compound & case & method & remark & Ir 4f7/2 core-level binding energy (CLBE, Fermi-level reference, aligned to one measured peak) [eV] & ΔE$_B$(Ir 4f7/2) relative to the substrate line [eV] \\
\hline
Ir(111) (clean surface) & surface Ir atom (bonded to 9 Ir, and to Co of the adsorbate; 0.1 Å above the adsorbate-free surface's top heavy atom) beside intact adsorbed CoCp2, adsorbate coverage of 0.98 per nm² & PBEsol ΔSCF on r2SCAN+rVV10 geometries & its lab check passed, but had no case like this; partly dissociated, with a bond stretched by over 18% & 60.38 & -0.42 \\